SrSnO3/LaScO3 on PbTiO3(001) by a dielectric-dependent hybrid + spin-orbit coupling (remark: this method failed a lab check: barrier for electrons) -> band offset CBM(LaScO$_3$) − CBM(SrSnO$_3$) 2.46 eV
Si$_{0.96875}$Ge$_{0.03125}$/Si$_{0.90625}$Sn$_{0.09375}$ heterojunction, coherently strained to (001)-oriented Ge by HSE06 + spin-orbit coupling -> band offset CBM(Si$_{0.90625}$Sn$_{0.09375}$) − CBM(Si$_{0.96875}$Ge$_{0.03125}$) 0.176 eV, band offset VBM(Si$_{0.96875}$Ge$_{0.03125}$) − VBM(Si$_{0.90625}$Sn$_{0.09375}$) -0.0750 eV, theoretical band gap of Si$_{0.96875}$Ge$_{0.03125}$ 0.460 eV